First-principles data

1. AlEt3 adsorbed on amorphous Al2O3 with 7.2 OH per nm², molecular adsorption, coverage 0.90 nm⁻²: r²SCAN+rVV10 (remark: one small patch, and a learned potential made the glass; the surface is metastable, as it has a lower form) net charge of the adsorbed species by Bader partitioning 0.03 e, vacuum level shift upon adsorption 0.59 eV
2. adsorbate-free CoSi2(111) cut to expose an intact Si-Co-Si sandwich layer, C atom (bonded to O and Mo; one of 5 alike) of intact adsorbed Mo(CO)6, surface concentration Γ = 0.91 nm⁻²: RPBE ΔSCF on r²SCAN+rVV10 geometries (remark: its lab check passed, but had no case like this; at best metastable, as a reacted form is lower) Fermi-referenced C 1s XPS binding energy calibrated to a single measured peak 285.97 eV
3. gas-phase reaction MoF6 + cyclo[NHSiH2NHSiH2] → Mo(cyclo[NSiH2NHSiH2])F5 + HF, second reactant: a molecular model of a silazane ring of two Si; surface modeled: silicon nitride: PBE0-D3(BJ)//ωB97X-D3(BJ) (remark: not checked against measurements; a structure keeps a stray imaginary mode) enthalpy of reaction at 298 K -4.6 kJ mol⁻¹
4. gas-phase reaction InH2(NHMe) → InH + MeNH2: transition-state theory on PBE0-D3(BJ) (remark: not checked against measurements) lg(k∞/s⁻¹) at T = 200 °C -7.8, lg(k∞/s⁻¹) at T = 300 °C -4.1, lg(k∞/s⁻¹) at T = 400 °C -1.5
5. 3C-SiC (F-43m) with As on 6.25% of the C sites (3.0×10²¹ cm⁻³), periodic array of neutral dopants, at the undoped r2SCAN lattice, no spin-orbit coupling: LAK on r²SCAN geometries (remark: not checked against measurements; the Fermi level is uncertain) E_F − E_C 0.741 eV
6. isolated HfO2(111) slab of 8 cation planes built from the cubic P-43m phase, unpassivated, symmetry enforced: r²SCAN+rVV10 (remark: not checked against measurements; keeps its phase only while its symmetry is held) average net cation charge from Bader analysis in cation layer 7, counted from the termination with the higher vacuum level 2.69 e, average net cation charge from Bader analysis in cation layer 8, counted from the termination with the higher vacuum level 2.67 e
7. fluorosilicate glass (SiOF) with 7% F (modelled as Si36F8O68), reaction Si-F + HF → Si-F + HF of one molecule with one Si-F bond, at one 1.59 Å bond picked for a low product, with the attacked Si bonded to 1 F and 3 O, and the leaving F to 1 Si: PBE0-D3(BJ) on r²SCAN+rVV10 geometries (remark: the glass is a bond-switching model) calculated E_g(Γ) before the molecule arrives 8.47 eV, calculated E_g(Γ) of the cell in the reactant complex 8.47 eV, calculated Γ-point band gap of the cell at the transition state 8.43 eV, calculated E_g(Γ) of the product cell 8.47 eV
8. Si(111) capped by a monolayer of H, one on each topmost Si, etch step F2(g) → F (on a further Si) + F (on the site's own Si), with the surface's Si-Si (the named bond) and Si-Si parted (the first reaction of F2 near the Si-Si back bond of (*Si)2SiF2; once the site has reacted with 1 HF), 1.15 nm² slab cell: r²SCAN+rVV10 zero-point energy contribution to the adsorption energy prior to reaction 0 eV, change in zero-point energy from the separated reactants to the product 0.07 eV
9. gallium mononitride (space group P6_3mc), (10-10) inversion domain boundary with the IDB* structure, n = 2×10²⁰ cm⁻³: DFT-r2SCAN (remark: not checked against measurements) planar fault energy 324 mJ/m²
10. non-crystalline In-Zn oxide of metal composition In:Zn = 1:1, In atom (bonded to 6 O; 3.87 Å from the defect) at an O vacancy (charge +2; the missing O was bonded to 2 In and 1 Zn; nearest metals In at 2.0 Å, In at 2.1 Å, Zn at 2.8 Å, Zn at 3.3 Å and Zn at 3.5 Å): DFT-r2SCAN (remark: not checked against measurements; a learned potential made the glass; without the cell's charged background, about 0.2 eV higher per unit of positive charge; with the core hole its sign may differ) initial-state In 1s core-level shift (CLS) from the mean In binding energy in the defect-free film -0.27 eV, initial-state In 1s core-level binding energy shift relative to the same atom in the defect-free structure -0.06 eV
11. non-crystalline In-Ga oxide of metal composition In:Ga = 1:5, O atom (bonded to 1 In and 2 Ga at 1.82 to 2.10 Å), no defects, quench #1: HSE06 on r²SCAN geometries (remark: such values missed their lab check; a learned potential made the glass) NQCC C_Q for ¹⁷O 5.03 MHz
12. gaseous AsCl2(OtBu), name: (tert-butoxy)dichloroarsine: r²SCAN-D4//ωB97X-D3(BJ) (remark: not checked against measurements) vertical IE 9.69 eV, adiabatic electron affinity E_ea 1.53 eV, vertical detachment energy (VDE) of the anion 3.23 eV
13. V_O–2H complex near the interface of a-SiO2 on a-InGaZnO4, depth in a-SiO2 = 0.3 Å, relative to interface 1: DFT-HSE06 (remark: one site in one model; a nearby site is lower; a lower state of another sort isn't counted; the passivant doesn't stay bonded at the defect; its depth differs with its charge; not checked against measurements) total binding energy with respect to 2 isolated H atoms (positive = stable), Fermi level at the a-InGaZnO4 valence band edge 9.55 eV, binding energy of 2 H relative to free atoms (positive = bound), with the Fermi level at midgap of amorphous InGaZnO4 6.93 eV
14. substrate-free ZrO2 film 6 cation layers thick, cut parallel to the (110) plane of the tetragonal P42/nmc crystal, indices w.r.t. 3.6×3.6×5.2 Å cell, O swapped for 2 F on both sides, 2× per side per 26 Å²: r²SCAN+rVV10 (remark: not checked against measurements; it may have no barrier to the lower form; only metastable) average net cation charge from Bader analysis in cation layer 1, counted from the termination with the higher vacuum level 2.79 e, average net cation charge from Bader analysis in cation layer 2, counted from the termination with the higher vacuum level 2.69 e, average net cation charge from Bader analysis in cation layer 3, counted from the termination with the higher vacuum level 2.69 e, average net cation charge from Bader analysis in cation layer 4, counted from the termination with the higher vacuum level 2.68 e, average net cation charge from Bader analysis in cation layer 5, counted from the termination with the higher vacuum level 2.68 e, average net cation charge from Bader analysis in cation layer 6, counted from the termination with the higher vacuum level 2.78 e
15. polar orthorhombic (Pca21) HfO2 with Al on 12.5% of the cation sites and compensating vacancies on 3.12% of the O sites, with the dopants filling adjacent cation planes in turn, normal to the polar phase's a axis, stress-free, Hf28Al4O62 cell: r²SCAN+rVV10 crystal density 9.623 g/cc, effective polar phonon wavenumber 286 1/cm
16. gas-phase reaction GeH → Ge + H: a collision-limit estimate on r²SCAN-D4//PBE0-D3(BJ) (remark: not checked against measurements) upper-bound log10 k(p→∞) at 200 °C, with k in s⁻¹ -15.2, upper-bound log10 k(p→∞) at 300 °C, with k in s⁻¹ -9.9, upper-bound log10 k(p→∞) at 400 °C, with k in s⁻¹ -6.2
17. shorted ferroelectric capacitor with P4mm KNbO3(001) meeting the terminal Rh plane of RhAl(001) at both interfaces, 17 cation layers, KO-terminated, CsCl-type RhAl strained to match the film, abrupt interfaces, single domain: r²SCAN+rVV10 (remark: not checked against measurements; the electrode is strained by up to 5.6%) out-of-plane strain ε_zz in the middle of the film (vs. bulk at the same in-plane lattice constants) -1.0 %
18. the gas-phase ion-pair formation e⁻ + GeH(OMe)3 → GeH(OMe)2⁻ + OCH3⁺ (rearranged) + e⁻: ωB97M-V//ωB97X-D3(BJ) (remark: not checked against measurements) thermochemical threshold E_th(0 K) 8.84 eV
19. low-cristobalite SiO2(101) carrying 4.9 single silanol (≡Si–OH) sites per nm², etch step (*O)3SiF + CF2(g) → (*O)2SiF-CF2-*O (CF2 inserting into the Si-O back bond), A_cell = 1.63 nm²: HSE06-D3(BJ)//r²SCAN+rVV10 (remark: not checked against measurements) adsorption energy E_ads before reaction (negative = exothermic) -0.40 eV, ΔE_rxn from isolated reactants to product -0.79 eV
20. PFO* → PO* + F* on Mo(110): rev-vdW-DF2 TS P···F distance (bond cleavage) 1.93 Å, abs(ν_imag) at the TS, rigid slab 65 1/cm, total net Bader charge of the adsorbed species in the TS geometry -1.22 e, ΔZPE‡ (forward) -0.05 eV
21. gas-phase dissociative electron attachment e⁻ + BMeF2 → BF2 + CH3⁻: r²SCAN-D4//ωB97X-D3(BJ) (remark: not checked against measurements) thermochemical threshold E_th(0 K) 4.48 eV
22. gas-phase reaction AsH2(iPr) → AsH + C3H8: r²SCAN-D4//ωB97M-V (remark: not checked against measurements; the products need a change of spin) enthalpy of activation, ΔH‡, at T = 298 K for one step 194.2 kJ mol⁻¹
23. amorphous InGaZnO4 with a low mass density of 4.75 g cm⁻³, O atom (neighbours Zn at 1.87 Å (which has 4 O), Zn at 1.99 Å (4 O), Zn at 2.06 Å (5 O), In at 2.24 Å (5 O)), quenched structure 3, no defects, broadening of 1 eV, energy axis shifted so the ZnO peak matches experiment: r²SCAN with half a core hole (remark: such values missed their lab check; a learned potential made the glass) oxygen K-edge photoabsorption onset (defined by σ reaching 0.25 Mb) 531.58 eV, absorption-weighted mean photon energy ⟨E⟩ at the O K edge from 528 to 548 eV 539.02 eV, energy position of peak 1 of 3 in the O K-edge X-ray absorption near-edge structure 534.0 eV, position of the 2nd of 3 oxygen K-edge absorption peaks 537.9 eV, hν at O K-edge XAS peak 3 of 3 542.5 eV
24. gas-phase reaction NH3 + Si(OCH3)(OSiH3)3 → CH3OH + Si(NH2)(OSiH3)3, second reactant: a molecular model of a methoxy group; surface modeled: silica: CCSD(T)//ωB97X-D3(BJ) (remark: not checked against measurements) enthalpy of reaction at 298 K 51.1 kJ mol⁻¹